DFT results

crystal  space group  case  method  remark  result
reaction B2* → 2 B* on Al-terminated θ-CuAl2(001)  -  -  harmonic transition-state theory on optB88-vdW//rev-vdW-DF2  the same calculation in rev-vdW-DF2 missed its lab check on barriers; the saddle has no imaginary mode on a rigid slab; the surface itself rearranges; the barrier may be too low, as DFT didn't follow the whole path  log₁₀ of the forward rate constant kf (s⁻¹) at 200 °C 2.7; log₁₀ of the forward rate constant kf (s⁻¹) at 300 °C 4.5; log₁₀ of the forward rate constant kf (s⁻¹) at 400 °C 5.8; log10 of the reverse reaction rate per site in s⁻¹ at unit coverages and 300 °C 5.9
clean ruthenium (0001) surface  -  triethylaluminium adsorbed on a full inhibitor layer of aniline (bound by aniline → C6H6N* + ½ H2; 1.9 per nm²), less one molecule per cell,, 1.57 nm² of surface per supercell  optB88-vdW//r²SCAN+rVV10  not checked against measurements  E_ads of the molecule (negative = bound) -2.16 eV
reaction MoO2(acac)2* → MoO(acac)2* + O* on Mo(110) precovered with 9.1 H per nm²  -  1.75 nm² cell, acac: acetylacetonate  harmonic transition-state theory on rev-vdW-DF2  this method missed its lab check on clean surfaces' barriers; the barrier may be too high, as the path starts above the reactants' lowest state; only an estimate, as no saddle converged; may be too fast, as any rise to the separated fragments isn't counted  log₁₀ of the forward rate constant kf (s⁻¹) at 200 °C 6.1; log₁₀ of the forward rate constant kf (s⁻¹) at 300 °C 7.3; log₁₀ of the forward rate constant kf (s⁻¹) at 400 °C 8.1; log10 of the reactive sticking probability at 300 °C, assuming no blocking by the layer 0.0
a-InZnO (In:Zn = 1:1)  -  In atom (bonded to 5 O at 2.01 to 2.38 Å), quenched sample no. 2, free of defects  DFT-r2SCAN  such values missed their lab check, which had only other elements; a learned potential made the glass  ¹¹⁵In C_Q -384 MHz; quadrupolar asymmetry 0.18
vitreous HfSiO4  -  one Kr atom, static geometry at the minimum-energy site of one simulation cell, centre 2.97 Å from the closest atom of the guest-free glass, closest contact Kr···O = 3.08 Å  r²SCAN+rVV10  a learned potential made the glass  highest harmonic vibrational wavenumber of the guest in the rigid glass 80 1/cm; 2nd highest harmonic vibrational wavenumber of the guest in the rigid glass 80 1/cm; harmonic vibrational frequency of the guest's 3rd highest mode with the glass atoms frozen 40 1/cm
two-atom system of uncharged B and Mn in free space  -  lowest-lying state found, rV(r)/(Z_1Z_2) in atomic units  scalar-relativistic r²SCAN  not checked against measurements  screening function Φ(R = 0.1 Å) 0.503; screening function Φ(R = 0.125 Å) 0.440; screening function Φ(R = 0.15 Å) 0.388; screening function Φ(R = 0.2 Å) 0.300; screening function Φ(R = 0.25 Å) 0.233; screening function Φ(R = 0.3 Å) 0.182
copper at the coincidence-lattice interface of molybdenum (110) with the titanium-terminated (111) face of TiN  -  solute coverage 1 atom per 0.98 nm², 14:13 coincidence cell, 0.8° rotation, TiN strained 0.2% and -2.7%  DFT-r2SCAN  this method missed its lab check; an idealized interface, with no sites tried inside the TiN  Rice-Wang strengthening energy per solute atom (positive = strengthening, negative = embrittling), solute remaining on the TiN surface -0.44 eV; shift in the work of separation per unit interface area due to segregation, for cleavage leaving the solute on TiN -0.07 J m⁻²
hydroxylated monoclinic HfO2(001) with 7.6 bridging OH/nm²  -  reaction O-H* + (O)2HfCl2* → (O)3HfCl* + HCl (later ligand exchange; following O-H* + HfCl4 → O-HfCl3* + HCl and then O-H* + O-HfCl3* → (O)2HfCl2* + HCl; the grafted Hf is bonded to three O of the surface; one surface proton has also moved), slab model with a 1.06 nm² lateral cell  HSE06-D3(BJ)//r²SCAN+rVV10  r2SCAN+rVV10 missed its lab check on barriers; may be largely strain; the saddle may be that of another motion  activation energy 1.51 eV; reverse activation energy from an intermediate 0.47 eV; overall reaction barrier, maximum energy rise from any state to a subsequent state, including product desorption 1.85 eV
wurtzite GaN with Lu on 41.7% of the cation sites  -  stress-free, one quasi-random Ga28Lu20N48 cell  r²SCAN+rVV10  -  mean Bader charge on Ga atoms 1.62 e; mean Bader charge on Lu atoms 1.93 e; mean Bader charge on N atoms -1.75 e
(2×1) Si0.5Ge0.5(100) with one hydrogen atom chemisorbed on each atom of the surface dimers  -  etch step (*Ge)2Si(OH)2 + H2O(g) → (*Ge)Si(OH)3 + *GeH (H2O breaking the Si-Ge back bond; once the site has reacted with 1 H2O), site: Si, initial bonds: O 1.64 Å, O 1.65 Å, Ge 2.38 Å, Ge 2.39 Å, bond broken: 2.38 Å, cell area: 1.22 nm²  HSE06-D3(BJ)//r²SCAN+rVV10  its k-points omit Γ, so the gap may be too wide; one random arrangement of the alloy  calculated gap between the highest occupied and lowest unoccupied levels of the thin slab before reaction, including surface states 2.05 eV; highest occupied orbital energy of the initial slab on the absolute vacuum scale -5.15 eV; LUMO level of the slab before the etch step (E_vac = 0) -3.10 eV; calculated energy gap Eg of the thin slab with its surface states at the transition state 1.68 eV; calculated post-reaction thin-slab bandgap (products adsorbed, surface states included) 2.14 eV
tetragonal BaTiO3  P4mm  interstitial Cr  DD-RSH-CAM  the perfect host is probably unstable at 0 K; a lower state may be missing; this method missed its lab check on levels  photoluminescence linewidth at room temperature for recombination of a conduction-band electron with the defect in charge state +3 0.77 eV
an O vacancy near the interface of SiO2 on Si3N4  -  5.2 Å into the amorphous SiO2 from interface 2, at a site bonded to 2 Si  TASK  one site in one model; one charge is only metastable; the same calculation in HSE06 missed its lab check  Fermi level above the amorphous Si3N4 VBM at which charge states +1 and 0 have equal formation energy -0.86 eV
non-crystalline InGaZnO4 carrying 6.9 OH per nm² of surface  -  C atom (in C3H9Si; bonded to 3 H and Si; one of 3 alike) of reacted SiMe3Cl (split into C3H9Si (on O) and Cl (on In)), surface coverage 0.86 nm⁻²  PBEsol ΔSCF on r²SCAN+rVV10 geometries  its lab check passed, but had no case like this; one small patch, and a learned potential made the glass; the surface is metastable, as it has a lower form; other products may be lower  C 1s XPS peak position on a binding-energy scale zeroed at the adsorbate-free surface's vacuum level and calibrated with one measured line 289.40 eV
a-InZnO (In:Zn = 1:3)  -  O atom (of a hydroxyl; neighbours Zn at 2.12 Å (which has 5 O), Zn at 2.14 Å (4 O), In at 2.25 Å (5 O); H at 0.972 Å; 0.97 Å from the defect) at an O vacancy holding two H (charge +2; as one H on metal and a hydroxyl; the missing O was bonded to 1 In and 3 Zn; nearest metals Zn at 2.0 Å, Zn at 2.3 Å, Zn at 2.4 Å, In at 2.4 Å and Zn at 3.2 Å)  LAK on r²SCAN geometries  such values missed their lab check; a learned potential made the glass  NQCC C_Q for ¹⁷O -5.80 MHz; quadrupolar asymmetry 0.71
TiN(111) with a full monolayer of O at the next-layer N lattice sites and 1/3 ML H bonded to O  -  tetrakis(dimethylamido)hafnium adsorbed on a full inhibitor layer of trimethoxy(propyl)silane (bound by Si(nPr)(OMe)3 + H* → SiC5H13O2* + CH4O; 1.8 per nm²), less one molecule per cell,, 1.62 nm² supercell, gas pressure 10 Pa  transition-state theory on rev-vdW-DF2//r²SCAN+rVV10  not checked against measurements; with estimated vibrations  base-10 logarithm of the equilibrium fractional coverage of the intact adsorbate at 250 °C, without reactions -7.4
initially bare wurtzite ZnO(10-10), after replacing 8.9 O per nm² by 2 F each  -  1.34 nm² cell  HSE06//r²SCAN+rVV10  -  highest occupied state of the slab relative to the vacuum level -8.65 eV; LUMO level of the slab relative to vacuum -5.96 eV
zinc blende GaAs  -  potassium at the gallium position, each chemical potential set to the energy per atom of the pure element  r²SCAN with HSE06 band edges  not converged with the cell's size; not checked against measurements  ΔHf (EF = E_VBM + Eg/2) 3.25 eV; equilibrium charge state for a mid-gap Fermi level -1 e
NiAl  #221  Ti–C complex, with Ti substituting for Al and C sitting off-center in the Ni vacancy,, CsCl-type structure, 108-site supercell  DFT-r2SCAN  not checked against measurements; the lone C has another site of nearly the same energy; may include binding to the vacancy beside C  binding energy Eb in the most energetically favorable arrangement identified (positive values indicate attraction) 0.895 eV
the gas-phase ion-pair formation e⁻ + FeCl(CO) → FeCl⁻ + CO⁺ + e⁻  -  -  B2GP-PLYP-D3(BJ)//ωB97X-D3(BJ)  not checked against measurements; spin-contaminated  thermochemical reaction threshold ΔE(0 K) 13.84 eV
unstrained Si0.5Ge0.5(001) with an overlayer of SiO2  -  O atom (bonded to 2 Si at 1.59 Å with an angle of 166°; 6.0 Å into the amorphous SiO2 from the interface) in a stack  DFT-HSE06  one small model of the interface; the alloy is an ordered stand-in  ground-state IAO charge of O -0.93 e
the aqueous cleavage of the Si-N bond of Si(NH2)F2-N(SiH3)2 (a cluster model of silicon nitride) by HF  -  3 further explicit waters, etchant at 1 mol/L, associative path  ωB97M-V/SMD//B3LYP-D4  this method missed its lab check  third-intermediate (adduct) electronic energy relative to the reactants at infinite separation -138.7 kJ/mol; electronic energy of the fourth saddle point (Si–N dissociation step) relative to the separated-reactant asymptote -117.4 kJ/mol; electronic energy of the product complex relative to the isolated reactants -135.9 kJ/mol
[Mn(HO2)2(H2O)4] dissolved in water  -  octahedral, sextet, ligand bound by 2 O, protonated at O ×2; ligand, in any protonation state: peroxide  B3LYP-D4/C-PCM with no outer waters  -  length of the shortest bond between Mn and the ligand's O 2.086 angstrom; longest bond length from Mn to the ligand's O 2.092 Å; shortest Mn–O(water) distance 2.280 angstrom; greatest manganese–oxygen bond length to an aqua ligand 2.326 angstrom
NO* dissociation to N* and O* on the Si-terminated CoSi2(111) surface  -  -  harmonic transition-state theory on r²SCAN+rVV10//rev-vdW-DF2  the same calculation in rev-vdW-DF2 missed its lab check on barriers; the surface itself rearranges  log10 of the reverse reaction rate per site in s⁻¹ at unit coverages and 300 °C -4.8
orthorhombic Pca2_1 Hf0.5Zr0.5O2 with Al and Y on 6.25% and 6.25% of the cation sites and compensating V_O on 3.12% of the O sites  -  0 GPa, Hf14Zr14Al2Y2O62 quasirandom supercell, single configuration, single domain, 1-axis on the long axis, 3-axis on the polarization vector as defined from cubic fluorite  DFT (LDA)  not checked against measurements  piezoelectric modulus e33 -2.27 C/m2; piezoelectric modulus e31 -0.11 C/m2; piezoelectric modulus e32 -1.59 C/m2; piezoelectric modulus e15 -0.35 C/m2; piezoelectric modulus e24 1.26 C/m2